DFT results

cubic ZrRhNiIn (F-43m, no. 216), neutral vacant Rh site, supercell of 32 atoms / HSE / average DOS within approximately ±0.4 eV of the Fermi level 0.564 states/eV per atom
Ga2S2Te, I atom occupying a Te lattice site in a sheet, 1 of 12 replaced / HSE / average DOS within approximately ±0.4 eV of the Fermi level 0.196 states/eV per atom